WRuCo2 (P4/mmm), neutral Co vacancy, 32-atom cell, from the pure elements; HSE06 hybrid DFT (remark: doubtful: it includes the strain energy of another functional's geometry); ΔE_f: 2.21 eV
KNaSr2Br6 (R3); PBEsol+D3; hole effective mass m_h* harmonically averaged over directions: 1.012 m_e
Ca3STe2 (P-3m1), neutral Ca self-interstitial, supercell size: 24 atoms; DFT (PBEsol); maximum displacement of a host atom from its unrelaxed position: 0.432 Å
La3IrNi2Zn3 (P-62m); SevenNet-0 (machine-learned potential); bulk modulus K: 79 GPa
Ti2MoAl3, (100) film, slab thickness of about 8 Å, surface indexed in the ordered cell; DFT-LDA; work function: 4.37 eV
strontium selenate (SrSeO4) (I41/a), (001) facet, 12.1 Å thick; HSE03; calculated band gap: 5.48 eV
SrScCuTe3 (P21/m), neutral Te vacancy (4-fold site), 24-atom cell, from the pure elements; HSE06 hybrid DFT (remark: doubtful: it includes the strain energy of another functional's geometry); ΔE_f: 3.07 eV
Co7Cu (Imm2), (100) surface, 6.1 Å film; EAM (force field); specific surface energy: 2.20 J/m2
BaAg2GaSn (P4/nmm), (100) surface, 9.5 Å film; r2SCAN meta-GGA; specific surface energy: 0.68 J/m2
Ge7C (P-43m), neutral vacant Ge site (next to 1 C), supercell size: 32 atoms; r2SCAN meta-GGA; D(E) averaged from about 0.4 eV below to about 0.4 eV above E_F: 0.229 states/eV per atom
Y4AuCu2Zn (R-3m); DFT (PBEsol); bulk modulus K: 79 GPa
ScAuOSe (P21), neutral Se-on-Au antisite defect (6-fold site), supercell size: 32 atoms; DFT (PBEsol) (remark: doubtful: the cell, or its vacuum, may be too small for this result); average outward displacement of the defect's nearest neighbors: 0.163 Å; maximum displacement of a host atom from its unrelaxed position: 0.267 Å